Calculated properties

- NiAuSnSb (space group P3m1), (11-20) surface, 10.3 Å film: r2SCAN work function 4.63 eV